Relaxed structures from a DFT study of Be on Ga's site at the Ga core of the Frank partial of vacancy type in GaAs (F-43m)

They can include metastable forms and reference structures, such as a clean host or a free molecule. Learned potentials proposed many of the starting structures, and made any amorphous part.

The defect in the dipole's cell (As308BeGa307, charge +1), relaxed in r2SCAN:
616
Lattice="21.3215 -21.2769 -1.8854 20.0624 21.2769 1.9412 0 0 16.0337" pbc="T T T"
Ga 29.464 -1.701 -0.091
As 23.965 -11.877 0.049
Ga 26.282 -11.042 0.026
As 26.282 -8.584 0.029
Ga 28.523 -7.608 0.001
As 33.06 -7.435 0.028
Ga 7.866 -6.64 0.043
Ga 35.272 -6.251 0.049
As 28.492 -5.199 0.013
Ga 24.009 -4.545 0.038
As 7.917 -4.171 0.032
Ga 30.537 -3.869 0.034
As 35.275 -3.729 0.046
Ga 10.281 -3.616 -0.031
Ga 3.354 -2.957 0.03
As 24.105 -2.111 0.033
Ga 26.355 -1.201 0.02
As 3.498 -0.472 0.042
As 37.71 -0.355 0.047
As 19.105 -18.344 0.091
Ga 21.492 -17.582 0.093
As 21.581 -15.119 0.072
Ga 23.938 -14.34 0.059
Ga 16.944 -14.107 0.077
As 16.998 -11.64 0.071
Ga 19.345 -10.952 0.065
Ga 12.432 -10.405 0.078
As 19.376 -8.502 0.064
As 12.447 -7.948 0.09
Ga 21.698 -7.755 0.052
Ga 14.818 -7.39 0.06
As 21.707 -5.311 0.053
As 14.851 -4.958 0.063
Ga 17.199 -4.325 0.067
Ga 37.638 -2.85 0.053
As 17.265 -1.907 0.088
Ga 19.587 -1.173 0.056
Ga 12.71 -0.594 0.098
Ga 14.96 2.123 0.219
As 12.606 1.738 0.874
Ga 9.469 7.572 1.785
As 7.359 6.184 1.937
As 14.091 7.667 1.924
As 9.528 10.033 1.873
As 16.306 11.031 1.949
Ga 11.675 11.343 1.911
Ga 27.458 -14.291 2.033
As 27.47 -11.788 2.038
Ga 29.68 -10.62 2.011
As 29.748 -8.154 2.025
Ga 25.142 -7.774 2.038
Ga 31.875 -6.779 2.037
As 25.139 -5.324 2.043
Ga 27.392 -4.39 2.021
As 31.872 -4.249 2.034
As 4.506 -3.836 2.032
Ga 6.895 -3.167 2.034
Ga 34.056 -2.924 2.044
As 27.726 -1.961 2.026
Ga 23.003 -1.249 2.043
As 7.175 -0.653 2.024
As 34.067 -0.305 2.037
Ga 4.814 0.317 2.021
Ga 31.866 0.974 2.017
As 22.995 1.178 2.043
Ga 25.301 1.952 2.028
As 4.97 2.818 2.01
As 32.152 3.461 2.016
Ga 7.377 3.606 2.017
Ga 34.536 4.023 2.022
As 25.306 4.36 2.019
As 18.542 4.524 2.044
Ga 27.653 4.92 2.013
Ga 20.833 5.301 2.022
As 34.649 6.512 2.013
As 27.727 7.357 2.001
As 20.848 7.74 1.991
Ga 30.107 7.859 2.006
Ga 23.164 8.475 1.99
Ga 16.34 8.589 1.963
As 30.125 10.319 1.999
As 23.189 10.919 1.979
Ga 25.529 11.602 1.986
Ga 18.614 11.868 1.963
As 25.563 14.05 1.976
As 18.636 14.323 1.954
Ga 20.977 15.104 1.965
As 21.044 17.563 1.958
As 22.68 -18.408 2.102
Ga 17.936 -17.494 2.094
As 25.117 -15.149 2.066
As 18.06 -15.016 2.081
Ga 20.421 -14.282 2.078
As 20.475 -11.819 2.069
As 13.545 -11.34 2.072
Ga 22.811 -11.05 2.056
Ga 15.899 -10.721 2.075
As 22.834 -8.593 2.054
As 15.921 -8.269 2.076
As 8.96 -7.566 2.055
Ga 18.269 -7.625 2.069
Ga 11.312 -6.962 2.065
As 18.294 -5.188 2.074
As 11.328 -4.477 2.071
Ga 20.61 -4.456 2.059
Ga 13.739 -4.113 2.069
As 20.695 -2.02 2.063
As 13.719 -1.718 2.077
Ga 16.099 -1.072 2.081
Ga 38.951 0.454 2.05
As 16.263 1.321 2.096
Ga 18.532 2.094 2.061
Ga 13.994 5.27 2.128
As 11.571 4.75 2.538
As 12.751 1.501 3.389
As 10.848 6.889 3.662
Ga 12.892 8.289 3.906
As 12.886 10.727 3.922
As 15.144 14.256 3.942
As 17.501 17.6 3.947
As 19.969 20.876 3.948
Ga 26.27 -11.044 4.043
As 26.274 -8.585 4.045
As 12.448 -7.938 4.046
Ga 28.502 -7.582 4.024
As 33.066 -7.449 4.041
As 28.483 -5.184 4.035
Ga 24.005 -4.551 4.049
Ga 30.542 -3.88 4.039
As 35.276 -3.73 4.048
Ga 3.354 -2.96 4.028
Ga 29.507 -1.693 4.019
Ga 26.361 -1.233 4.045
As 3.503 -0.476 4
Ga 1.163 0.396 3.995
As 30.538 0.484 4.037
Ga 35.359 0.516 4.035
As 26.404 1.148 4.042
Ga 21.868 2.016 4.049
Ga 15.047 2.118 4.032
As 8.557 2.614 4.046
As 35.615 3.045 4.032
Ga 3.749 3.65 3.995
As 28.738 4.11 4.038
As 21.919 4.451 4.036
Ga 31.127 4.466 4.036
Ga 24.225 5.193 4.038
Ga 17.438 5.349 4.047
As 31.211 6.928 4.016
Ga 33.575 7.475 4.02
As 24.274 7.623 3.999
As 17.44 7.782 3.987
Ga 26.616 8.273 3.984
Ga 19.739 8.586 3.997
As 26.644 10.708 3.985
As 19.749 11.034 3.974
Ga 29.019 11.25 3.999
Ga 15.131 11.78 3.951
Ga 22.077 11.793 3.982
As 22.12 14.251 3.972
Ga 24.474 14.968 3.982
Ga 17.465 15.132 3.955
Ga 19.871 18.399 3.957
As 19.106 -18.345 4.102
Ga 21.494 -17.586 4.106
As 21.579 -15.123 4.085
Ga 23.935 -14.345 4.074
Ga 16.942 -14.113 4.083
As 23.957 -11.881 4.063
As 16.998 -11.646 4.076
Ga 19.344 -10.956 4.073
Ga 12.438 -10.394 4.06
As 19.376 -8.505 4.071
Ga 21.698 -7.762 4.06
Ga 14.815 -7.372 4.086
Ga 7.859 -6.636 4.059
Ga 35.273 -6.254 4.056
As 21.705 -5.317 4.063
As 14.84 -4.934 4.097
Ga 17.193 -4.324 4.08
As 7.903 -4.163 4.064
Ga 37.637 -2.849 4.062
As 24.1 -2.118 4.054
As 17.254 -1.905 4.073
Ga 19.57 -1.165 4.06
Ga 12.719 -0.786 4.138
As 37.708 -0.354 4.053
Ga 8.251 0.111 4.148
As 19.568 1.264 4.094
As 15.173 4.513 4.089
Ga 10.272 -3.641 4.178
Ga 11.031 3.094 4.252
As 10.36 -1.222 4.816
Ga 28.619 1.818 4.801
Ga 9.555 7.33 5.786
As 9.593 9.883 5.83
As 7.347 6.147 5.9
As 13.993 7.537 5.94
Ga 11.676 11.321 5.924
Ga 27.492 -14.312 6.047
As 27.485 -11.804 6.036
Ga 29.71 -10.664 5.956
As 29.762 -8.183 6.004
Ga 31.874 -6.777 6.04
Ga 27.39 -4.381 6.043
As 31.872 -4.245 6.046
As 4.47 -3.85 6.041
As 27.744 -1.956 6.044
Ga 4.668 0.337 6.03
Ga 31.926 0.852 6.048
Ga 25.229 1.913 6.038
As 4.953 2.82 5.999
As 32.149 3.398 6.033
Ga 7.376 3.599 6.017
Ga 34.522 4.013 6.036
As 25.346 4.342 6.025
Ga 27.678 5.054 6.021
Ga 20.816 5.29 6.044
As 34.646 6.503 6.026
As 27.714 7.454 6.009
As 20.86 7.733 5.999
Ga 30.111 7.878 6.013
Ga 16.252 8.522 5.981
Ga 23.173 8.476 6.005
As 30.132 10.334 6.006
As 23.19 10.919 5.989
As 16.281 10.985 5.961
Ga 25.534 11.584 5.994
Ga 18.593 11.846 5.974
As 25.563 14.038 5.989
As 18.626 14.308 5.963
Ga 20.969 15.096 5.971
As 21.042 17.558 5.961
As 22.692 -18.407 6.114
Ga 17.935 -17.493 6.102
As 25.135 -15.15 6.075
As 18.057 -15.014 6.091
Ga 20.417 -14.281 6.086
As 20.473 -11.818 6.078
As 13.536 -11.318 6.078
Ga 22.807 -11.048 6.067
Ga 15.898 -10.733 6.08
As 22.832 -8.59 6.065
As 15.922 -8.287 6.078
Ga 25.139 -7.769 6.05
As 8.974 -7.574 6.061
Ga 18.268 -7.63 6.077
Ga 11.36 -7.092 6.078
As 25.139 -5.319 6.054
As 18.291 -5.195 6.081
As 11.414 -4.664 6.086
Ga 20.606 -4.462 6.07
Ga 13.75 -4.009 6.104
Ga 6.837 -3.167 6.065
Ga 34.072 -2.94 6.054
As 20.668 -2.028 6.073
As 13.866 -1.565 6.147
Ga 22.981 -1.26 6.062
Ga 16.218 -1.029 6.097
As 6.927 -0.637 6.084
As 34.128 -0.336 6.05
Ga 38.959 0.451 6.059
As 22.95 1.166 6.053
As 16.064 1.374 6.139
Ga 18.398 2.109 6.085
As 18.513 4.536 6.072
Ga 13.898 5.085 6.075
As 12.111 3.439 6.386
As 10.388 -1.187 7.345
Ga 28.62 1.819 7.275
As 10.703 6.868 7.843
Ga 12.824 8.211 7.937
As 12.869 10.679 7.935
Ga 26.283 -11.042 8.044
As 26.282 -8.584 8.05
Ga 28.523 -7.608 8.023
As 28.493 -5.199 8.041
As 7.917 -4.171 8.049
Ga 30.537 -3.867 8.045
Ga 10.281 -3.616 7.986
Ga 3.354 -2.957 8.047
Ga 26.356 -1.201 8.036
Ga 8.337 0.206 7.964
Ga 1.161 0.397 8.034
As 30.525 0.469 8.05
As 26.402 1.174 8.041
As 8.588 2.822 8.045
As 35.616 3.042 8.04
Ga 3.769 3.65 8.004
As 28.739 4.119 8.01
As 21.929 4.445 8.043
Ga 31.127 4.474 8.019
Ga 24.237 5.175 8.024
As 31.211 6.935 8.017
Ga 33.572 7.491 8.024
As 24.274 7.61 8.014
As 17.448 7.783 7.982
Ga 26.612 8.27 8.029
Ga 19.744 8.585 7.992
As 26.64 10.704 8.01
As 19.749 11.032 7.98
Ga 29.013 11.246 8.009
Ga 15.11 11.766 7.956
Ga 22.075 11.792 7.989
As 22.111 14.246 7.979
As 15.138 14.25 7.951
Ga 24.46 14.958 7.986
Ga 17.462 15.13 7.963
As 17.502 17.601 7.955
Ga 19.878 18.402 7.964
As 19.994 20.879 7.956
As 19.106 -18.344 8.108
Ga 21.493 -17.582 8.11
As 21.581 -15.119 8.089
Ga 23.938 -14.34 8.076
Ga 16.945 -14.105 8.095
As 23.965 -11.877 8.067
As 16.999 -11.639 8.088
Ga 19.345 -10.952 8.083
Ga 12.432 -10.405 8.095
As 19.376 -8.501 8.082
As 12.447 -7.948 8.108
Ga 21.698 -7.755 8.071
Ga 14.818 -7.39 8.078
As 33.06 -7.435 8.052
Ga 7.866 -6.64 8.06
Ga 35.272 -6.251 8.068
As 21.707 -5.31 8.074
As 14.851 -4.958 8.081
Ga 24.01 -4.545 8.062
Ga 17.2 -4.325 8.089
As 35.275 -3.729 8.068
Ga 37.638 -2.85 8.072
As 24.105 -2.111 8.066
As 17.265 -1.907 8.116
Ga 19.588 -1.172 8.102
Ga 12.71 -0.593 8.116
As 3.498 -0.472 8.058
As 37.71 -0.355 8.066
Ga 35.36 0.513 8.064
As 19.58 1.258 8.059
Ga 21.881 2.009 8.068
As 15.114 4.529 8.119
Ga 17.392 5.353 8.081
Ga 29.459 -1.702 8.183
Ga 14.96 2.123 8.238
Ga 10.73 4.359 8.161
As 12.605 1.739 8.891
Ga 9.469 7.572 9.803
As 14.091 7.667 9.941
As 9.528 10.033 9.892
Ga 11.676 11.343 9.93
Ga 29.679 -10.619 10.03
As 29.747 -8.154 10.047
Ga 27.385 -4.363 10.041
As 4.506 -3.836 10.049
As 7.175 -0.653 10.04
Ga 4.814 0.317 10.037
As 4.97 2.818 10.027
As 32.155 3.469 10.039
Ga 7.377 3.606 10.034
Ga 34.539 4.026 10.041
As 25.312 4.335 10.047
Ga 27.65 4.924 10.034
Ga 20.832 5.302 10.044
As 7.359 6.184 9.954
As 34.65 6.514 10.03
As 27.726 7.359 10.018
As 20.848 7.741 10.009
Ga 30.106 7.861 10.023
Ga 23.164 8.477 10.011
Ga 16.339 8.59 9.98
As 30.125 10.32 10.015
As 23.189 10.921 9.997
As 16.306 11.031 9.966
Ga 25.528 11.603 10.003
Ga 18.614 11.869 9.98
As 25.563 14.051 9.993
As 18.636 14.324 9.971
Ga 20.977 15.105 9.982
As 21.044 17.564 9.975
As 22.681 -18.408 10.119
Ga 17.938 -17.493 10.111
As 25.117 -15.148 10.083
As 18.062 -15.014 10.098
Ga 20.422 -14.28 10.095
Ga 27.458 -14.29 10.05
As 20.477 -11.817 10.086
As 27.47 -11.787 10.056
As 13.546 -11.339 10.088
Ga 22.811 -11.047 10.073
Ga 15.9 -10.719 10.092
As 22.836 -8.59 10.071
As 15.923 -8.267 10.093
Ga 25.141 -7.765 10.056
As 8.96 -7.566 10.072
Ga 18.273 -7.621 10.087
Ga 11.311 -6.962 10.082
Ga 31.87 -6.774 10.06
As 25.139 -5.317 10.066
As 18.301 -5.185 10.093
As 11.328 -4.477 10.088
Ga 20.617 -4.447 10.085
As 31.863 -4.243 10.059
Ga 13.739 -4.113 10.087
Ga 6.895 -3.166 10.051
Ga 34.051 -2.922 10.064
As 20.733 -2.015 10.092
As 27.651 -1.922 10.094
As 13.716 -1.718 10.096
Ga 23.06 -1.261 10.126
Ga 16.096 -1.071 10.104
As 34.062 -0.302 10.058
Ga 38.952 0.454 10.068
Ga 31.861 0.986 10.052
As 23.013 1.171 10.066
As 16.263 1.321 10.114
Ga 25.336 1.918 10.11
Ga 18.532 2.094 10.083
As 18.542 4.525 10.062
Ga 13.994 5.27 10.145
As 11.571 4.749 10.554
As 12.75 1.501 11.406
As 10.848 6.888 11.679
Ga 12.893 8.288 11.924
As 12.887 10.726 11.94
Ga 28.496 -7.571 12.041
Ga 3.354 -2.96 12.045
Ga 29.427 -1.671 12.038
As 3.503 -0.476 12.017
Ga 1.164 0.396 12.012
Ga 15.045 2.119 12.048
As 35.617 3.046 12.049
Ga 3.75 3.65 12.012
As 31.208 6.93 12.033
Ga 33.574 7.475 12.037
As 24.275 7.618 12.015
As 17.44 7.783 12.004
Ga 26.615 8.273 12.001
Ga 19.738 8.587 12.014
As 26.643 10.709 12.001
As 19.749 11.035 11.991
Ga 29.019 11.25 12.016
Ga 15.131 11.78 11.969
Ga 22.077 11.796 11.998
As 15.145 14.256 11.96
As 22.12 14.253 11.988
Ga 24.474 14.968 11.999
Ga 17.466 15.132 11.972
As 17.501 17.6 11.965
Ga 19.871 18.399 11.974
As 19.97 20.876 11.965
As 19.107 -18.345 12.118
Ga 21.494 -17.585 12.123
As 21.58 -15.122 12.102
Ga 23.935 -14.344 12.091
Ga 16.945 -14.108 12.1
As 23.958 -11.879 12.08
As 17.002 -11.641 12.093
Ga 26.27 -11.041 12.06
Ga 19.349 -10.947 12.09
Ga 12.438 -10.394 12.077
As 26.272 -8.581 12.062
As 19.386 -8.495 12.088
As 12.449 -7.938 12.063
Ga 21.711 -7.741 12.077
Ga 14.816 -7.371 12.103
As 33.067 -7.449 12.058
Ga 7.859 -6.636 12.076
Ga 35.274 -6.252 12.073
As 21.734 -5.294 12.08
As 28.476 -5.173 12.051
As 14.842 -4.933 12.114
Ga 24.027 -4.472 12.066
Ga 17.195 -4.322 12.097
As 7.902 -4.163 12.081
Ga 30.522 -3.844 12.056
As 35.275 -3.729 12.065
Ga 37.637 -2.848 12.079
As 24.312 -2.057 12.072
As 17.262 -1.904 12.089
Ga 19.582 -1.169 12.076
Be 26.409 -1.216 12.069
As 37.709 -0.353 12.07
As 30.521 0.487 12.057
Ga 35.359 0.516 12.052
As 26.409 0.97 12.064
As 19.574 1.263 12.11
Ga 21.878 2.011 12.065
As 8.557 2.614 12.063
As 28.733 4.101 12.051
As 21.922 4.448 12.053
As 15.172 4.514 12.106
Ga 31.118 4.468 12.053
Ga 24.231 5.186 12.055
Ga 17.436 5.35 12.064
Ga 10.271 -3.641 12.195
Ga 12.715 -0.785 12.154
Ga 8.25 0.111 12.165
Ga 11.03 3.094 12.269
As 10.358 -1.223 12.833
Ga 28.569 1.804 12.785
Ga 9.556 7.329 13.803
As 9.594 9.881 13.847
As 7.347 6.147 13.917
Ga 11.676 11.32 13.941
Ga 29.709 -10.663 13.971
As 29.76 -8.182 14.016
As 27.668 -1.921 14.01
Ga 23.038 -1.274 14.012
Ga 4.667 0.337 14.047
Ga 25.252 1.874 14.004
As 4.953 2.82 14.016
As 32.152 3.408 14.044
Ga 7.376 3.599 14.034
As 25.352 4.315 14.031
Ga 27.674 5.05 14.031
As 34.649 6.508 14.043
As 13.993 7.537 13.957
As 27.713 7.452 14.024
As 20.86 7.734 14.014
Ga 30.109 7.879 14.03
Ga 16.252 8.523 13.998
Ga 23.173 8.478 14.017
As 30.132 10.334 14.023
As 23.19 10.92 14.005
As 16.282 10.985 13.978
Ga 25.534 11.584 14.011
Ga 18.593 11.846 13.991
As 25.563 14.038 14.006
As 18.626 14.308 13.98
Ga 20.97 15.096 13.988
As 21.043 17.558 13.978
As 22.692 -18.407 14.131
Ga 17.935 -17.492 14.118
As 25.136 -15.149 14.092
As 18.058 -15.013 14.107
Ga 20.418 -14.28 14.103
Ga 27.492 -14.312 14.063
As 20.474 -11.816 14.095
As 27.485 -11.804 14.051
As 13.537 -11.317 14.095
Ga 22.807 -11.045 14.083
Ga 15.9 -10.731 14.097
As 22.834 -8.587 14.082
As 15.925 -8.285 14.095
Ga 25.138 -7.76 14.066
As 8.973 -7.574 14.078
Ga 18.271 -7.626 14.092
Ga 11.36 -7.092 14.095
Ga 31.87 -6.773 14.051
As 25.138 -5.313 14.065
As 18.296 -5.192 14.096
As 11.413 -4.664 14.102
Ga 20.612 -4.455 14.078
Ga 27.383 -4.357 14.057
As 31.865 -4.24 14.055
Ga 13.75 -4.009 14.12
As 4.47 -3.85 14.058
Ga 6.837 -3.167 14.082
Ga 34.066 -2.938 14.069
As 20.705 -2.024 14.077
Ga 16.216 -1.029 14.107
As 6.927 -0.637 14.101
As 34.123 -0.332 14.064
Ga 38.96 0.452 14.075
Ga 31.923 0.868 14.05
As 22.961 1.157 14.063
Ga 18.398 2.109 14.096
Ga 34.525 4.018 14.05
As 18.513 4.536 14.087
Ga 13.897 5.084 14.092
Ga 20.815 5.291 14.056
As 13.865 -1.565 14.162
As 16.063 1.374 14.154
As 12.111 3.439 14.403
Ga 28.62 1.826 15.262
As 10.388 -1.187 15.362
As 10.704 6.867 15.86
Ga 8.336 0.206 15.981
As 30.523 0.473 16.042
As 26.405 1.173 16.043
Ga 3.77 3.651 16.021
As 28.739 4.119 16.022
Ga 31.127 4.475 16.032
Ga 24.237 5.174 16.016
As 31.212 6.936 16.034
Ga 33.573 7.492 16.041
As 24.274 7.61 16.023
As 17.448 7.783 15.999
Ga 12.825 8.21 15.954
Ga 26.613 8.267 16.045
Ga 19.744 8.584 16.007
As 12.87 10.678 15.951
As 26.64 10.703 16.026
As 19.749 11.032 15.997
Ga 29.013 11.245 16.026
Ga 15.111 11.766 15.973
Ga 22.075 11.792 16.005
As 22.111 14.246 15.996
As 15.139 14.25 15.967
Ga 24.46 14.957 16.003
Ga 17.463 15.13 15.98
As 17.503 17.601 15.971
Ga 19.878 18.402 15.981
As 19.995 20.879 15.973
Ga 1.161 0.397 16.052
Ga 35.361 0.514 16.075
As 19.578 1.258 16.069
Ga 21.878 2.009 16.062
As 8.588 2.822 16.062
As 35.616 3.042 16.054
As 21.93 4.445 16.054
As 15.114 4.529 16.136
Ga 17.392 5.352 16.096
Ga 10.73 4.358 16.178
